Computed values

## IrAl [Pm-3m, #221], 0.2 atomic percent excess iridium
PBEsol + transition-state theory with r²SCAN vibrations results
remark: the same calculation in r2SCAN missed its lab check on diffusion in compounds; pairs of vacancies form at almost no cost in this crystal; a lower path may exist
Arrhenius activation energy of the Ir net-transport diffusion coefficient (not the tracer one) at 300 °C: 3.34 eV
base-10 logarithm of the net-transport diffusion coefficient of iridium, as distinct from its tracer value, in cm²/s at 100 °C: -48.0
base-10 logarithm of the net-transport diffusion coefficient of iridium, as distinct from its tracer value, in cm²/s at 300 °C: -32.3
base-10 logarithm of the net-transport diffusion coefficient of iridium, as distinct from its tracer value, in cm²/s at 400 °C: -27.9
frequency factor D0 for net Ir transport (not the tracer value): 0.001 cm²/s